Relaxed structures from a DFT study of Si substituting for Al at the coincidence interface of IrAl(110) with Ta-terminated WC-type TaN(0001)

They can include metastable forms and reference structures, such as a clean host or a free molecule. Learned potentials proposed many of the starting structures, and made any amorphous part.

A periodic cell (Al53Ir54N48SiTa64), relaxed in r2SCAN with the first 50 atoms held:
220
Lattice="8.9807 4.2335 0 -8.9807 8.4671 0 -0.5475 1.3397 24.128" pbc="T T T"
Ir -3.8 4.729 0.184
Ir -0.781 4.679 0.174
Ir 2.305 4.663 0.249
Al 0.721 6.828 0.224
Al 3.76 6.801 0.234
Al -5.242 6.853 0.241
Al -2.272 6.851 0.223
Ir -0.743 9.007 0.238
Ir 2.211 8.989 0.209
Al -2.178 2.548 0.258
Al 0.869 2.566 0.292
Al 3.873 2.607 0.28
Ir 5.349 4.683 0.311
Ir 8.356 4.711 0.299
Ir -6.637 8.971 0.268
Ir -3.69 8.994 0.253
Al -2.155 11.092 0.263
Al 0.787 11.089 0.253
N 6.431 4.882 20.532
N 3.621 5.139 20.525
N 0.834 5.423 20.512
N -1.95 5.707 20.502
N -4.744 5.977 20.511
N 5.324 7.54 20.527
N 2.542 7.819 20.501
N -0.244 8.087 20.492
N -3.048 8.346 20.498
N -5.87 8.606 20.514
N 1.433 10.465 20.53
N -1.383 10.711 20.544
N 0.279 13.097 20.529
N 1.943 2.751 20.558
N -0.867 3.027 20.556
N -4.211 10.957 20.553
Ta -1.684 7.385 21.946
Ta 0.398 1.987 22.042
Ta 4.907 4.146 22.007
Ta 2.093 4.402 21.99
Ta -0.686 4.708 21.983
Ta -3.432 4.993 21.979
Ta 6.559 6.486 22.028
Ta 3.816 6.78 21.996
Ta 1.089 7.094 21.966
Ta -4.498 7.653 21.966
Ta -7.346 7.911 21.991
Ta 2.78 9.493 21.986
Ta -0.026 9.739 22.005
Ta -2.857 9.975 22.02
Ta -5.717 10.211 22.03
Ta -1.227 12.38 22.002
Al -2.228 4.695 2.301
Al 0.777 4.698 2.306
Al 3.759 8.933 2.323
Ir -0.697 2.581 2.407
Ir 2.309 2.576 2.436
Al 3.791 4.702 2.355
Al 6.799 4.705 2.396
Ir -6.694 6.837 2.424
Ir -3.713 6.831 2.393
Ir -0.728 6.82 2.369
Ir 2.268 6.819 2.369
Ir 5.274 6.819 2.387
Al -8.167 8.941 2.411
Al -5.179 8.946 2.4
Al -2.2 8.946 2.378
Al 0.777 8.941 2.35
Ir -3.678 11.05 2.458
Ir -0.694 11.065 2.453
Al -2.203 2.588 4.489
Al 0.795 2.588 4.509
Al 3.791 2.586 4.53
Ir -3.704 4.707 4.478
Ir -0.709 4.705 4.476
Ir 2.285 4.703 4.491
Ir 5.282 4.704 4.52
Ir 8.277 4.705 4.542
Al -5.202 6.822 4.509
Al -2.209 6.82 4.484
Al 0.787 6.819 4.47
Al 3.78 6.82 4.474
Ir -6.689 8.937 4.545
Ir -3.697 8.934 4.536
Ir -0.706 8.934 4.515
Ir 2.284 8.938 4.493
Al -2.197 11.053 4.539
Al 0.792 11.055 4.531
Ir -0.705 2.583 6.616
Ir 2.285 2.585 6.636
Al -2.197 4.704 6.583
Al 0.793 4.705 6.594
Al 3.779 4.706 6.615
Al 6.772 4.703 6.639
Ir -6.697 6.821 6.64
Ir -3.701 6.827 6.61
Ir -0.702 6.83 6.59
Ir 2.29 6.825 6.584
Ir 5.284 6.819 6.594
Al -2.205 8.94 6.643
Al 0.789 8.942 6.626
Al 3.79 8.94 6.594
Al -8.195 8.933 6.655
Al -5.196 8.935 6.662
Ir -0.71 11.049 6.658
Ir -3.706 11.051 6.653
Al -2.2 2.598 8.747
Ir -3.679 4.705 8.668
Ir -0.692 4.715 8.671
Ir 2.286 4.722 8.7
Ir 5.266 4.72 8.729
Al -2.18 6.807 8.705
Al 0.814 6.829 8.713
Al 3.8 6.832 8.723
Ir 2.305 8.93 8.694
Al 0.778 2.592 8.775
Al 3.754 2.584 8.798
Ir 8.252 4.701 8.761
Al -5.188 6.824 8.773
Ir -6.713 8.934 8.759
Ir -3.68 8.941 8.783
Ir -0.728 8.935 8.762
Al 0.771 11.045 8.822
Al -2.236 11.065 8.803
Ir -3.599 6.841 10.809
Ir -0.64 6.851 10.81
Al 0.891 8.911 10.844
Al 3.882 8.97 10.843
Ir 2.208 2.64 10.914
Ir -0.743 2.661 10.883
Al -2.153 4.746 10.858
Al 0.787 4.745 10.87
Al 3.744 4.732 10.883
Al 6.705 4.737 10.904
Ir -6.681 6.781 10.874
Ir 2.348 6.851 10.852
Ir 5.293 6.885 10.867
Al -8.272 8.941 10.903
Al -5.251 8.927 10.899
Si -2.176 8.89 10.91
Ir -0.822 10.988 10.949
Ir -3.8 11.083 10.917
Ta 0.532 2.066 13.244
Ta -0.671 4.71 13.246
Ta -3.515 4.943 13.239
Ta 6.68 6.533 13.23
Ta 3.823 6.766 13.22
Ta 0.959 7.014 13.207
Ta -1.864 7.288 13.206
Ta -2.846 10.007 13.24
Ta 5.044 4.202 13.283
Ta 2.193 4.468 13.258
Ta -4.615 7.565 13.253
Ta -7.33 7.89 13.284
Ta 2.657 9.424 13.262
Ta -0.107 9.74 13.269
Ta -5.633 10.285 13.264
Ta -1.122 12.414 13.307
N 1.993 2.79 14.718
N -0.825 3.037 14.705
N 3.67 5.162 14.736
N 0.836 5.421 14.721
N -1.989 5.677 14.713
N -4.799 5.932 14.725
N 5.329 7.515 14.697
N 2.505 7.774 14.692
N -0.302 8.056 14.689
N -3.091 8.336 14.708
N -5.874 8.616 14.748
N 1.398 10.453 14.737
N -1.385 10.735 14.739
N -4.179 11.002 14.728
N 6.493 4.905 14.751
N -8.662 8.884 14.758
Ta 1.026 7.087 16.149
Ta -1.779 7.354 16.147
Ta 0.483 2.073 16.175
Ta 4.975 4.186 16.181
Ta 2.16 4.448 16.165
Ta -0.654 4.708 16.155
Ta -3.464 4.968 16.153
Ta 6.652 6.565 16.167
Ta 3.84 6.823 16.157
Ta -4.578 7.621 16.165
Ta -7.378 7.892 16.184
Ta 2.712 9.466 16.164
Ta -0.089 9.737 16.169
Ta -2.889 10.008 16.168
Ta -5.691 10.276 16.176
Ta -1.199 12.391 16.191
N 1.969 2.776 17.634
N -0.841 3.039 17.628
N 6.46 4.893 17.64
N 3.65 5.153 17.629
N 0.841 5.418 17.616
N -1.964 5.683 17.608
N -4.766 5.949 17.613
N 5.333 7.535 17.619
N 2.529 7.8 17.611
N -0.275 8.068 17.607
N -3.079 8.335 17.611
N -5.884 8.601 17.628
N -8.691 8.866 17.641
N 1.41 10.452 17.624
N -1.396 10.716 17.631
N -4.201 10.98 17.634
Ta 0.466 2.064 19.097
Ta 4.956 4.176 19.095
Ta 2.148 4.44 19.084
Ta -0.654 4.707 19.074
Ta -3.454 4.976 19.07
Ta 6.639 6.561 19.089
Ta 3.838 6.826 19.075
Ta 1.039 7.095 19.061
Ta -1.761 7.362 19.056
Ta -4.566 7.628 19.07
Ta -7.378 7.891 19.089
Ta 2.727 9.479 19.073
Ta -0.077 9.745 19.079
Ta -2.887 10.006 19.085
Ta -5.7 10.267 19.093
Ta -1.212 12.384 19.098

A periodic cell (Al53Ir54N48SiTa64), relaxed in r2SCAN with the first 50 atoms held:
220
Lattice="8.9807 4.2335 0 -8.9807 8.4671 0 -0.5475 1.3397 24.128" pbc="T T T"
Ir -3.8 4.729 0.184
Ir -0.781 4.679 0.174
Ir 2.305 4.663 0.249
Al 0.721 6.828 0.224
Al 3.76 6.801 0.234
Al -5.242 6.853 0.241
Al -2.272 6.851 0.223
Ir -0.743 9.007 0.238
Ir 2.211 8.989 0.209
Al -2.178 2.548 0.258
Al 0.869 2.566 0.292
Al 3.873 2.607 0.28
Ir 5.349 4.683 0.311
Ir 8.356 4.711 0.299
Ir -6.637 8.971 0.268
Ir -3.69 8.994 0.253
Al -2.155 11.092 0.263
Al 0.787 11.089 0.253
N 6.431 4.882 20.532
N 3.621 5.139 20.525
N 0.834 5.423 20.512
N -1.95 5.707 20.502
N -4.744 5.977 20.511
N 5.324 7.54 20.527
N 2.542 7.819 20.501
N -0.244 8.087 20.492
N -3.048 8.346 20.498
N -5.87 8.606 20.514
N 1.433 10.465 20.53
N -1.383 10.711 20.544
N 0.279 13.097 20.529
N 1.943 2.751 20.558
N -0.867 3.027 20.556
N -4.211 10.957 20.553
Ta -1.684 7.385 21.946
Ta 0.398 1.987 22.042
Ta 4.907 4.146 22.007
Ta 2.093 4.402 21.99
Ta -0.686 4.708 21.983
Ta -3.432 4.993 21.979
Ta 6.559 6.486 22.028
Ta 3.816 6.78 21.996
Ta 1.089 7.094 21.966
Ta -4.498 7.653 21.966
Ta -7.346 7.911 21.991
Ta 2.78 9.493 21.986
Ta -0.026 9.739 22.005
Ta -2.857 9.975 22.02
Ta -5.717 10.211 22.03
Ta -1.227 12.38 22.002
Al -2.226 4.697 2.301
Al 0.779 4.7 2.307
Al 0.779 8.944 2.35
Al 3.763 8.936 2.323
Ir -0.695 2.583 2.406
Ir 2.312 2.578 2.436
Al 3.793 4.705 2.356
Al 6.802 4.708 2.397
Ir -6.691 6.839 2.425
Ir -3.71 6.834 2.393
Ir -0.725 6.822 2.369
Ir 2.27 6.821 2.37
Ir 5.276 6.822 2.388
Al -8.165 8.944 2.411
Al -5.176 8.948 2.401
Al -2.197 8.948 2.378
Ir -3.675 11.053 2.458
Ir -0.691 11.067 2.452
Al -2.198 2.592 4.489
Al 0.799 2.592 4.508
Al 3.797 2.591 4.53
Ir -3.698 4.711 4.479
Ir -0.704 4.707 4.475
Ir 2.29 4.706 4.492
Ir 5.287 4.708 4.521
Ir 8.284 4.711 4.541
Al -5.195 6.827 4.509
Al -2.202 6.824 4.483
Al 0.79 6.822 4.471
Al 3.785 6.824 4.475
Ir -6.684 8.942 4.547
Ir -3.691 8.939 4.536
Ir -0.7 8.939 4.513
Ir 2.29 8.944 4.493
Al -2.19 11.059 4.539
Al 0.795 11.061 4.53
Ir -0.697 2.587 6.616
Ir 2.291 2.589 6.639
Al -2.188 4.71 6.586
Al 0.796 4.712 6.594
Al 3.788 4.712 6.615
Al 6.781 4.707 6.64
Ir -6.69 6.832 6.64
Ir -3.69 6.834 6.61
Ir -0.697 6.832 6.588
Ir 2.298 6.828 6.585
Ir 5.292 6.823 6.596
Al -2.199 8.947 6.645
Al 0.801 8.947 6.616
Al 3.8 8.943 6.593
Al -8.183 8.94 6.665
Al -5.193 8.943 6.657
Ir -3.695 11.058 6.653
Ir -0.701 11.06 6.655
Al -2.19 2.603 8.748
Ir -3.667 4.708 8.667
Ir -0.685 4.722 8.673
Ir 2.293 4.729 8.7
Ir 5.278 4.72 8.735
Al -5.177 6.811 8.743
Al -2.169 6.833 8.726
Al 0.82 6.834 8.714
Al 3.81 6.837 8.725
Ir -0.69 8.942 8.723
Ir 2.317 8.938 8.693
Al 0.782 2.597 8.773
Al 3.766 2.611 8.78
Ir 8.266 4.708 8.76
Ir -6.673 8.949 8.805
Ir -3.725 8.947 8.78
Al -2.22 11.051 8.822
Al 0.79 11.061 8.822
Ir -3.639 6.828 10.793
Ir -0.612 6.835 10.823
Al 0.888 8.937 10.836
Al 3.881 8.969 10.846
Ir 2.227 2.631 10.899
Ir -0.737 2.666 10.886
Al 0.799 4.739 10.873
Al 3.749 4.74 10.884
Al 6.708 4.737 10.905
Al -2.149 4.758 10.858
Ir -6.631 6.833 10.865
Ir 2.354 6.864 10.852
Ir 5.299 6.888 10.869
Si -5.201 8.926 10.924
Al -2.139 8.903 10.878
Al -8.276 8.959 10.911
Ir -3.813 11.049 10.929
Ir -0.775 11.043 10.948
Ta 0.534 2.061 13.249
Ta -0.67 4.702 13.246
Ta -3.518 4.944 13.238
Ta 6.681 6.533 13.231
Ta 3.821 6.766 13.219
Ta 0.959 7.008 13.204
Ta -1.863 7.278 13.219
Ta -4.613 7.586 13.226
Ta -5.633 10.27 13.241
Ta 5.041 4.206 13.286
Ta 2.195 4.458 13.259
Ta -7.355 7.872 13.285
Ta 2.649 9.428 13.258
Ta -0.122 9.73 13.27
Ta -2.862 10.018 13.274
Ta -1.131 12.411 13.309
N 1.993 2.785 14.714
N -0.826 3.034 14.707
N 3.668 5.16 14.737
N 0.836 5.417 14.72
N -1.992 5.672 14.716
N -4.801 5.934 14.715
N 5.327 7.515 14.695
N 2.503 7.774 14.69
N -0.306 8.05 14.69
N -3.096 8.334 14.713
N -5.881 8.609 14.734
N 1.391 10.447 14.739
N -1.391 10.733 14.747
N -4.186 11.001 14.733
N 6.489 4.905 14.754
N -8.668 8.88 14.761
Ta 1.025 7.085 16.148
Ta 0.481 2.071 16.176
Ta 4.971 4.185 16.182
Ta 2.159 4.446 16.165
Ta -0.656 4.705 16.155
Ta -3.467 4.967 16.151
Ta 6.65 6.564 16.168
Ta 3.837 6.822 16.156
Ta -1.782 7.351 16.15
Ta -4.582 7.619 16.159
Ta -7.381 7.889 16.183
Ta 2.709 9.466 16.16
Ta -0.092 9.734 16.171
Ta -2.893 10.005 16.175
Ta -5.694 10.273 16.172
Ta -1.202 12.39 16.194
N 1.968 2.774 17.633
N -0.842 3.038 17.629
N 6.458 4.893 17.642
N 3.648 5.153 17.63
N 0.84 5.416 17.615
N -1.965 5.681 17.609
N -4.769 5.949 17.611
N 5.331 7.534 17.619
N 2.527 7.799 17.61
N -0.277 8.066 17.607
N -3.082 8.332 17.612
N -5.886 8.599 17.625
N -8.693 8.865 17.641
N 1.408 10.45 17.623
N -1.397 10.715 17.633
N -4.205 10.978 17.635
Ta 0.465 2.063 19.097
Ta 4.955 4.176 19.096
Ta 2.147 4.439 19.084
Ta -0.655 4.707 19.074
Ta -3.455 4.976 19.069
Ta 6.638 6.56 19.09
Ta 3.837 6.826 19.075
Ta 1.038 7.094 19.061
Ta -1.762 7.362 19.057
Ta -4.568 7.627 19.069
Ta -7.379 7.891 19.088
Ta 2.726 9.479 19.072
Ta -0.078 9.744 19.08
Ta -2.888 10.005 19.087
Ta -5.702 10.266 19.092
Ta -1.213 12.384 19.099

A periodic cell (Al53Ir54N48SiTa64), relaxed in r2SCAN with the first 50 atoms held:
220
Lattice="8.9807 4.2335 0 -8.9807 8.4671 0 -0.5475 1.3397 24.128" pbc="T T T"
Ir -3.8 4.729 0.184
Ir -0.781 4.679 0.174
Ir 2.305 4.663 0.249
Al 0.721 6.828 0.224
Al 3.76 6.801 0.234
Al -5.242 6.853 0.241
Al -2.272 6.851 0.223
Ir -0.743 9.007 0.238
Ir 2.211 8.989 0.209
Al -2.178 2.548 0.258
Al 0.869 2.566 0.292
Al 3.873 2.607 0.28
Ir 5.349 4.683 0.311
Ir 8.356 4.711 0.299
Ir -6.637 8.971 0.268
Ir -3.69 8.994 0.253
Al -2.155 11.092 0.263
Al 0.787 11.089 0.253
N 6.431 4.882 20.532
N 3.621 5.139 20.525
N 0.834 5.423 20.512
N -1.95 5.707 20.502
N -4.744 5.977 20.511
N 5.324 7.54 20.527
N 2.542 7.819 20.501
N -0.244 8.087 20.492
N -3.048 8.346 20.498
N -5.87 8.606 20.514
N 1.433 10.465 20.53
N -1.383 10.711 20.544
N 0.279 13.097 20.529
N 1.943 2.751 20.558
N -0.867 3.027 20.556
N -4.211 10.957 20.553
Ta -1.684 7.385 21.946
Ta 0.398 1.987 22.042
Ta 4.907 4.146 22.007
Ta 2.093 4.402 21.99
Ta -0.686 4.708 21.983
Ta -3.432 4.993 21.979
Ta 6.559 6.486 22.028
Ta 3.816 6.78 21.996
Ta 1.089 7.094 21.966
Ta -4.498 7.653 21.966
Ta -7.346 7.911 21.991
Ta 2.78 9.493 21.986
Ta -0.026 9.739 22.005
Ta -2.857 9.975 22.02
Ta -5.717 10.211 22.03
Ta -1.227 12.38 22.002
Al -2.23 4.692 2.299
Al 0.777 4.695 2.304
Al 0.777 8.937 2.347
Al 3.757 8.93 2.32
Ir -0.698 2.578 2.408
Ir 2.308 2.572 2.436
Al 3.79 4.699 2.355
Al 6.798 4.702 2.396
Ir -6.695 6.833 2.425
Ir -3.715 6.827 2.394
Ir -0.729 6.816 2.37
Ir 2.266 6.816 2.369
Ir 5.273 6.817 2.388
Al -8.168 8.938 2.41
Al -5.181 8.941 2.398
Al -2.201 8.941 2.375
Ir -3.679 11.046 2.46
Ir -0.696 11.059 2.454
Al -2.206 2.581 4.486
Al 0.794 2.582 4.508
Al 3.789 2.582 4.529
Ir -3.708 4.702 4.477
Ir -0.71 4.7 4.474
Ir 2.281 4.698 4.491
Ir 5.279 4.7 4.521
Ir 8.276 4.7 4.542
Al -5.2 6.814 4.513
Al -2.211 6.812 4.484
Al 0.78 6.812 4.473
Al 3.776 6.813 4.471
Ir -6.69 8.93 4.544
Ir -3.7 8.923 4.534
Ir -0.707 8.924 4.513
Ir 2.282 8.931 4.492
Al -2.199 11.049 4.538
Al 0.79 11.049 4.529
Ir -0.707 2.576 6.616
Ir 2.282 2.578 6.634
Al -2.202 4.677 6.561
Al 0.786 4.698 6.592
Al 3.775 4.695 6.614
Al 6.769 4.693 6.641
Ir -6.697 6.81 6.635
Ir -3.677 6.815 6.639
Ir -0.732 6.817 6.615
Ir 2.284 6.815 6.581
Ir 5.277 6.812 6.595
Al -2.208 8.948 6.615
Al 0.789 8.929 6.617
Al 3.788 8.932 6.594
Al -8.197 8.925 6.654
Al -5.203 8.926 6.651
Ir -3.708 11.044 6.651
Ir -0.71 11.041 6.657
Al -2.205 2.586 8.743
Ir -3.662 4.718 8.657
Ir -0.726 4.736 8.659
Ir 2.278 4.708 8.695
Ir 5.261 4.705 8.728
Si -2.184 6.808 8.739
Al 0.836 6.811 8.714
Al 3.802 6.823 8.721
Ir -3.689 8.893 8.732
Ir -0.732 8.88 8.716
Ir 2.3 8.917 8.691
Al 0.771 2.587 8.77
Al 3.76 2.567 8.798
Ir 8.25 4.693 8.754
Al -5.226 6.811 8.77
Ir -6.715 8.926 8.755
Al -2.235 11.032 8.822
Al 0.763 11.031 8.823
Ir -3.605 6.769 10.757
Ir -0.66 6.791 10.776
Ir 2.34 6.841 10.849
Al 0.845 8.892 10.838
Al 3.87 8.944 10.839
Ir -0.742 2.642 10.875
Ir 2.209 2.629 10.907
Al -2.155 4.698 10.88
Al 0.786 4.725 10.87
Al 3.734 4.723 10.882
Al 6.703 4.724 10.899
Ir -6.688 6.763 10.881
Ir 5.286 6.865 10.861
Al -8.264 8.936 10.899
Al -5.227 8.906 10.883
Al -2.192 8.901 10.894
Ir -0.795 11.025 10.943
Ir -3.805 11.074 10.931
Ta 0.536 2.067 13.243
Ta -0.668 4.706 13.246
Ta -3.515 4.942 13.237
Ta 6.681 6.535 13.23
Ta 3.819 6.77 13.218
Ta 0.955 7.018 13.202
Ta -1.849 7.29 13.216
Ta -4.584 7.583 13.244
Ta 5.042 4.214 13.285
Ta 2.192 4.471 13.26
Ta -7.319 7.897 13.284
Ta 2.66 9.433 13.259
Ta -0.113 9.747 13.267
Ta -2.86 10.027 13.275
Ta -5.635 10.289 13.259
Ta -1.12 12.418 13.303
N 1.995 2.792 14.719
N -0.825 3.038 14.706
N 3.669 5.166 14.737
N 0.837 5.423 14.721
N -1.987 5.676 14.715
N -4.794 5.937 14.719
N 5.329 7.519 14.696
N 2.504 7.78 14.69
N -0.3 8.06 14.692
N -3.087 8.341 14.719
N -5.868 8.617 14.743
N 1.403 10.458 14.735
N -1.384 10.741 14.747
N -4.181 11.009 14.737
N 6.494 4.91 14.752
N -8.66 8.886 14.756
Ta 1.028 7.09 16.148
Ta 0.484 2.075 16.175
Ta 4.974 4.19 16.183
Ta 2.16 4.451 16.166
Ta -0.653 4.71 16.155
Ta -3.463 4.971 16.152
Ta 6.653 6.567 16.167
Ta 3.84 6.827 16.157
Ta -1.777 7.356 16.151
Ta -4.576 7.624 16.164
Ta -7.375 7.894 16.183
Ta 2.714 9.47 16.161
Ta -0.087 9.74 16.169
Ta -2.888 10.011 16.177
Ta -5.69 10.278 16.177
Ta -1.197 12.395 16.192
N 1.969 2.778 17.634
N -0.84 3.041 17.629
N 6.46 4.896 17.641
N 3.65 5.156 17.63
N 0.842 5.42 17.616
N -1.963 5.684 17.609
N -4.765 5.952 17.612
N 5.333 7.537 17.619
N 2.529 7.802 17.61
N -0.274 8.07 17.607
N -3.078 8.336 17.614
N -5.882 8.603 17.628
N -8.69 8.868 17.64
N 1.411 10.454 17.623
N -1.394 10.719 17.633
N -4.202 10.982 17.637
Ta 0.466 2.065 19.097
Ta 4.956 4.178 19.096
Ta 2.148 4.441 19.084
Ta -0.653 4.708 19.074
Ta -3.454 4.977 19.07
Ta 6.639 6.562 19.089
Ta 3.838 6.827 19.075
Ta 1.039 7.096 19.061
Ta -1.76 7.363 19.057
Ta -4.566 7.628 19.07
Ta -7.378 7.892 19.089
Ta 2.727 9.48 19.072
Ta -0.076 9.746 19.079
Ta -2.886 10.007 19.087
Ta -5.7 10.268 19.094
Ta -1.212 12.386 19.098

A periodic cell (Al53Ir54N48SiTa64), relaxed in r2SCAN with the first 50 atoms held:
220
Lattice="8.9807 4.2335 0 -8.9807 8.4671 0 -0.5475 1.3397 24.128" pbc="T T T"
Ir -3.8 4.729 0.184
Ir -0.781 4.679 0.174
Ir 2.305 4.663 0.249
Al 0.721 6.828 0.224
Al 3.76 6.801 0.234
Al -5.242 6.853 0.241
Al -2.272 6.851 0.223
Ir -0.743 9.007 0.238
Ir 2.211 8.989 0.209
Al -2.178 2.548 0.258
Al 0.869 2.566 0.292
Al 3.873 2.607 0.28
Ir 5.349 4.683 0.311
Ir 8.356 4.711 0.299
Ir -6.637 8.971 0.268
Ir -3.69 8.994 0.253
Al -2.155 11.092 0.263
Al 0.787 11.089 0.253
N 6.431 4.882 20.532
N 3.621 5.139 20.525
N 0.834 5.423 20.512
N -1.95 5.707 20.502
N -4.744 5.977 20.511
N 5.324 7.54 20.527
N 2.542 7.819 20.501
N -0.244 8.087 20.492
N -3.048 8.346 20.498
N -5.87 8.606 20.514
N 1.433 10.465 20.53
N -1.383 10.711 20.544
N 0.279 13.097 20.529
N 1.943 2.751 20.558
N -0.867 3.027 20.556
N -4.211 10.957 20.553
Ta -1.684 7.385 21.946
Ta 0.398 1.987 22.042
Ta 4.907 4.146 22.007
Ta 2.093 4.402 21.99
Ta -0.686 4.708 21.983
Ta -3.432 4.993 21.979
Ta 6.559 6.486 22.028
Ta 3.816 6.78 21.996
Ta 1.089 7.094 21.966
Ta -4.498 7.653 21.966
Ta -7.346 7.911 21.991
Ta 2.78 9.493 21.986
Ta -0.026 9.739 22.005
Ta -2.857 9.975 22.02
Ta -5.717 10.211 22.03
Ta -1.227 12.38 22.002
Al -2.231 4.693 2.301
Al 0.775 4.696 2.306
Al 3.758 8.931 2.323
Ir -0.699 2.578 2.407
Ir 2.307 2.573 2.437
Al 3.789 4.701 2.355
Al 6.797 4.703 2.396
Ir -6.696 6.834 2.425
Ir -3.715 6.829 2.392
Ir -0.73 6.817 2.369
Ir 2.265 6.817 2.369
Ir 5.272 6.817 2.387
Al -8.169 8.939 2.41
Al -5.181 8.943 2.4
Al -2.202 8.943 2.377
Al 0.774 8.938 2.35
Ir -3.68 11.048 2.458
Ir -0.697 11.062 2.453
Al -2.208 2.585 4.488
Al 0.791 2.584 4.509
Al 3.789 2.583 4.53
Ir -3.709 4.702 4.478
Ir -0.714 4.7 4.474
Ir 2.281 4.701 4.492
Ir 5.277 4.701 4.519
Ir 8.273 4.701 4.54
Al -5.203 6.816 4.51
Al -2.215 6.814 4.484
Al 0.781 6.815 4.47
Al 3.777 6.817 4.473
Ir -6.694 8.931 4.545
Ir -3.7 8.929 4.535
Ir -0.711 8.929 4.514
Ir 2.28 8.934 4.494
Al -2.202 11.049 4.538
Al 0.787 11.049 4.531
Ir -0.711 2.579 6.614
Ir 2.28 2.58 6.636
Al -2.204 4.699 6.583
Al 0.785 4.698 6.591
Al 3.777 4.699 6.615
Al 6.764 4.697 6.639
Ir -6.703 6.81 6.643
Ir -3.707 6.817 6.612
Ir -0.711 6.822 6.588
Ir 2.286 6.821 6.586
Ir 5.277 6.814 6.593
Al -2.207 8.932 6.646
Al 0.787 8.934 6.62
Al 3.781 8.934 6.603
Al -8.202 8.929 6.652
Al -5.207 8.929 6.652
Ir -3.709 11.048 6.651
Ir -0.719 11.043 6.655
Al -2.208 2.591 8.745
Ir -3.688 4.695 8.668
Ir -0.703 4.71 8.671
Ir 2.281 4.715 8.699
Ir 5.26 4.71 8.732
Al -2.188 6.819 8.73
Al 0.805 6.801 8.693
Al 3.795 6.826 8.722
Ir -3.718 8.927 8.742
Ir 2.27 8.92 8.73
Al 0.77 2.586 8.774
Al 3.754 2.576 8.801
Ir 8.243 4.701 8.752
Al -5.208 6.809 8.78
Ir -6.724 8.925 8.764
Ir -0.681 8.925 8.758
Al -2.242 11.038 8.82
Al 0.759 11.057 8.799
Ir -3.642 6.791 10.81
Ir -0.605 6.858 10.82
Ir 2.327 6.882 10.847
Al 3.892 8.949 10.841
Ir 2.205 2.638 10.912
Ir -0.748 2.656 10.883
Al -2.151 4.743 10.86
Al 0.784 4.739 10.87
Al 3.733 4.736 10.88
Al 6.706 4.722 10.9
Ir 5.286 6.866 10.87
Al -8.276 8.945 10.903
Al -5.251 8.904 10.891
Al -2.221 8.901 10.874
Si 0.86 8.892 10.873
Ir -0.79 11.027 10.924
Ir 2.239 10.954 10.883
Ir -3.813 11.075 10.941
Ta 0.534 2.069 13.245
Ta -0.67 4.708 13.246
Ta -3.515 4.936 13.243
Ta 6.682 6.532 13.232
Ta 3.822 6.77 13.221
Ta 0.957 7.016 13.206
Ta -1.862 7.278 13.222
Ta -0.092 9.73 13.238
Ta 5.044 4.215 13.281
Ta 2.192 4.473 13.26
Ta -4.589 7.583 13.251
Ta -7.315 7.908 13.289
Ta 2.658 9.434 13.254
Ta -2.848 10.025 13.272
Ta -5.637 10.29 13.262
Ta -1.116 12.407 13.299
N 1.995 2.794 14.72
N -0.824 3.037 14.707
N 3.67 5.165 14.737
N 0.837 5.425 14.721
N -1.989 5.674 14.719
N -4.796 5.934 14.72
N 5.33 7.515 14.7
N 2.507 7.781 14.691
N -0.299 8.058 14.685
N -3.086 8.341 14.721
N -5.868 8.62 14.748
N 1.407 10.457 14.731
N -1.38 10.739 14.737
N -4.178 11.007 14.733
N 6.496 4.907 14.75
N -8.659 8.885 14.756
Ta 1.028 7.091 16.148
Ta 0.484 2.075 16.176
Ta 4.976 4.189 16.181
Ta 2.161 4.451 16.166
Ta -0.653 4.709 16.156
Ta -3.463 4.969 16.154
Ta 6.654 6.565 16.168
Ta 3.84 6.825 16.158
Ta -1.776 7.355 16.151
Ta -4.576 7.624 16.166
Ta -7.375 7.893 16.183
Ta 2.714 9.469 16.16
Ta -0.086 9.741 16.162
Ta -2.886 10.01 16.174
Ta -5.689 10.279 16.178
Ta -1.195 12.393 16.189
N 1.97 2.778 17.635
N -0.84 3.04 17.629
N 6.462 4.894 17.64
N 3.651 5.155 17.63
N 0.842 5.419 17.616
N -1.962 5.684 17.609
N -4.766 5.951 17.613
N 5.334 7.535 17.62
N 2.53 7.802 17.611
N -0.273 8.071 17.605
N -3.077 8.336 17.614
N -5.882 8.602 17.628
N -8.69 8.867 17.64
N 1.411 10.453 17.622
N -1.392 10.718 17.63
N -4.2 10.982 17.636
Ta 0.466 2.064 19.097
Ta 4.957 4.177 19.096
Ta 2.149 4.441 19.084
Ta -0.653 4.708 19.074
Ta -3.454 4.977 19.07
Ta 6.64 6.561 19.089
Ta 3.838 6.827 19.075
Ta 1.04 7.096 19.061
Ta -1.76 7.363 19.057
Ta -4.566 7.628 19.071
Ta -7.378 7.892 19.088
Ta 2.727 9.48 19.072
Ta -0.076 9.746 19.078
Ta -2.885 10.007 19.087
Ta -5.7 10.268 19.094
Ta -1.211 12.385 19.097
